First-principles data

formula	symmetry	system	method	result
TiNbRu2Co2	Imm2, no. 44	-	r2SCAN+rVV10	enthalpy of formation -0.11 eV per atom
AgCuAu2Sn2	Immm, no. 71	-	DFT-r2SCAN	lattice parameter a 4.033 Å; unit-cell parameter b 4.220 Å; unit-cell parameter c 13.55 Å; density 11.56 g cm⁻³; average nearest-neighbor distance 2.748 Å; minimum distance from Cu to its nearest neighbors 2.735 Å
Au7Zn2	P-31m	on the lattice of Au7Ni2	DFT-r2SCAN	average nearest-neighbor distance 2.738 Å; average distance from the Zn site to its 12 nearest neighbors 2.799 Å
ScPtPd2	P4/mmm	-	DFT-PBEsol	mean density of states in a window of roughly ±0.2 eV centred on EF 0.767 states/eV per atom; average Fermi velocity 3.564 10⁵ m/s; G_VRH 81.90 GPa; Young's modulus (Voigt–Reuss–Hill average) 214.4 GPa; elastic stiffness constant C11 259.7 GPa; elastic stiffness constant C12 151.7 GPa